Computed values

With MACE-MPA-0 (machine-learned potential), we obtain for AuIn in Pnma (under uniaxial strain of +2.4% in the [100] direction) an E_strained − E_unstrained of 0.683 meV atom⁻¹ and a σ (uniaxial, tension positive) of 0.422 GPa. With MACE-MPA-0 (machine-learned potential), we obtain for Lu₃CuO₆ in P-1 (under uniaxial strain of -1.5% in the [010] direction) an E_strained − E_unstrained of 2.339 meV atom⁻¹ and a σ (uniaxial, tension positive) of -4.037 GPa. Calculations on Cs₂Cu₂Cd₂Se₃S in Cm (under uniaxial strain of +0.75% in the [100] direction) with PBEsol yield an E_strained − E_unstrained of 0.108 meV atom⁻¹ and a σ (uniaxial, tension positive) of 0.166 GPa. With PET-OMat-S+D3(BJ) (machine-learned potential), we obtain for HfSn₂SSe₅ in P3m1 (under uniaxial strain of +0.75% in the [1-100] direction) an E_strained − E_unstrained of 0.436 meV atom⁻¹ and a σ (uniaxial, tension positive) of 0.738 GPa. With MEAM (force field), we obtain for VPd₇ in I4/mmm (+3% (110) biaxial strain, out-of-plane dimension fixed) an E_strained − E_unstrained of 33.70 meV atom⁻¹ and a mean in-plane normal stress in the tension-positive convention of 11.26 GPa. With PET-OMat-S+D3(BJ) (machine-learned potential), we obtain for Ga4TeSe3 in Cm (+1.6% uniaxial strain along [010]) an E_strained − E_unstrained of 1.514 meV atom⁻¹ and a σ (uniaxial, tension positive) of 1.146 GPa. Calculations on BaPbTi₂O₆ in Amm2 (under uniaxial strain of +1.6% in the [010] direction) with PET-OMAD-S (machine-learned potential) yield an E_strained − E_unstrained of 1.930 meV atom⁻¹ and a σ (uniaxial, tension positive) of 2.989 GPa. With MACE-MPA-0 (machine-learned potential), we obtain for alpha-Ta₂C ((10-10) plane strained biaxially by -3%) an E_strained − E_unstrained of 46.71 meV atom⁻¹ and a mean in-plane normal stress in the tension-positive convention of -18.83 GPa. Calculations on Mo₂Ag₃Co₃ in Amm2 (under uniaxial strain of +1.5% in the [010] direction) with PET-OMat-S (machine-learned potential) yield an E_strained − E_unstrained of 1.325 meV atom⁻¹ and a σ (uniaxial, tension positive) of 1.778 GPa. Calculations on InGa₄Al₂Sb₇ in R3m ((0001) plane strained biaxially by -4.5%) with PBEsol yield an E_strained − E_unstrained of 45.55 meV atom⁻¹ and a mean in-plane normal stress in the tension-positive convention of -5.666 GPa. With r²SCAN+D3(BJ)-ATM, we obtain for C₁₃H₁₀N₄O₅ in C2 ((010) plane strained biaxially by +1.5%) an E_strained − E_unstrained of 0.386 meV atom⁻¹ and a mean in-plane normal stress in the tension-positive convention of 0.400 GPa. Calculations on stannite Cu2ZnGeSe4 in I-42m (+2% biaxial strain in the (100) plane) with LDA yield an E_strained − E_unstrained of 4.347 meV atom⁻¹ and a mean in-plane normal stress in the tension-positive convention of 1.654 GPa. With SCAN+rVV10, we obtain for NbCr₃C₄ in Pm-3m ((001) plane strained biaxially by -2%) (remark: doubtful) an E_strained − E_unstrained of 14.20 meV atom⁻¹ and a mean in-plane normal stress in the tension-positive convention of -12.66 GPa. Calculations on Sn₅S₂SeTe₂ in R-3m ((0001) plane strained biaxially by +1.6%) with r²SCAN yield an E_strained − E_unstrained of 3.448 meV atom⁻¹ and a mean in-plane normal stress in the tension-positive convention of 1.230 GPa. With r²SCAN, we obtain for IrRhSi₂ in P2₁/m ((010) plane strained biaxially by -0.5%) an E_strained − E_unstrained of 0.593 meV atom⁻¹ and a mean in-plane normal stress in the tension-positive convention of -1.590 GPa. With PET-MAD-S 1.6 (machine-learned potential), we obtain for Ir₃Al in I4/mcm ((001) plane strained biaxially by +1%) an E_strained − E_unstrained of 4.094 meV atom⁻¹ and a mean in-plane normal stress in the tension-positive convention of 4.540 GPa. With PET-MAD-S 1.6 (machine-learned potential), we obtain for In₃Ga₃PSb₅ in Pmm2 ((001) plane strained biaxially by -3.6%) an E_strained − E_unstrained of 19.45 meV atom⁻¹ and a mean in-plane normal stress in the tension-positive convention of -3.786 GPa. Calculations on palmierite-type Sr₃V₂O₈ (under uniaxial strain of -1.5% in the [1-100] direction) with PBEsol yield an E_strained − E_unstrained of 0.950 meV atom⁻¹ and a σ (uniaxial, tension positive) of -1.395 GPa. Calculations on Mg2Cd3ZnO6 in P2/m (-1.5% uniaxial strain along [010]) with PBEsol yield an E_strained − E_unstrained of 1.464 meV atom⁻¹ and a σ (uniaxial, tension positive) of -2.535 GPa. With PET-OMat-S (machine-learned potential), we obtain for TiMoN in I4₁md (under uniaxial strain of +2% in the [110] direction) an E_strained − E_unstrained of 2.814 meV atom⁻¹ and a σ (uniaxial, tension positive) of 3.673 GPa. With WC, we obtain for CsCl-type CoSi in Pm-3m (-3% biaxial strain in the (001) plane) (remark: doubtful) an E_strained − E_unstrained of -5.048 meV atom⁻¹. With PBEsol, we obtain for ordered Hg₀.₆Zn₀.₄Se in Cm (uniaxial [100] strain of +3%, laterally clamped) an E_strained − E_unstrained of 6.363 meV atom⁻¹ and a σ (uniaxial, tension positive) of 2.654 GPa. With PBEsol, we obtain for Hg₂Cd₄S₃Se₃ in P3m1 ((0001) plane strained biaxially by +1.6%) an E_strained − E_unstrained of 3.443 meV atom⁻¹ and a mean in-plane normal stress in the tension-positive convention of 1.376 GPa. With r²SCAN, we obtain for In3AlN3As in Pm (+1.2% biaxial strain in the (100) plane) an E_strained − E_unstrained of 3.340 meV atom⁻¹ and a mean in-plane normal stress in the tension-positive convention of 2.700 GPa. Calculations on Zn₃SSeTe in Imm2 (under uniaxial strain of -3% in the [010] direction) with Stillinger-Weber (force field) yield an E_strained − E_unstrained of 7.361 meV atom⁻¹ and a σ (uniaxial, tension positive) of -3.256 GPa. Calculations on In₇NAs₆ in R3m (+1.6% (0001) biaxial strain, out-of-plane dimension fixed) with PBEsol yield an E_strained − E_unstrained of 5.365 meV atom⁻¹ and a mean in-plane normal stress in the tension-positive convention of 2.058 GPa. Calculations on GdSn₃ in P4/mmm (uniaxial [110] strain of -1.5%, laterally clamped) with CHGNet 0.3.0 (machine-learned potential) yield an E_strained − E_unstrained of 1.541 meV atom⁻¹ and a σ (uniaxial, tension positive) of -1.254 GPa. Calculations on GeAsSe in Pnna (+0.75% biaxial strain in the (001) plane) with rev-vdW-DF2 yield an E_strained − E_unstrained of 0.622 meV atom⁻¹ and a mean in-plane normal stress in the tension-positive convention of 0.581 GPa. Calculations on Ga4Al3N3As4 in Imm2 (+3% biaxial strain in the (010) plane) with PET-OMat-S (machine-learned potential) yield an E_strained − E_unstrained of 16.71 meV atom⁻¹ and a mean in-plane normal stress in the tension-positive convention of 4.957 GPa. With r²SCAN, we obtain for LaCuAg₃Si₂ in Amm2 ((001) plane strained biaxially by +3%) (remark: doubtful) an E_strained − E_unstrained of 10.99 meV atom⁻¹. With LDA, we obtain for delafossite AgAlO₂ in R-3m (uniaxial [1-100] strain of -2.4%, laterally clamped) an E_strained − E_unstrained of 6.579 meV atom⁻¹ and a σ (uniaxial, tension positive) of -8.514 GPa. With MACE-MPA-0 (machine-learned potential), we obtain for Cr₃Ge in Pm-3n (under uniaxial strain of -0.5% in the [111] direction) an E_strained − E_unstrained of 0.287 meV atom⁻¹ and a σ (uniaxial, tension positive) of -1.529 GPa.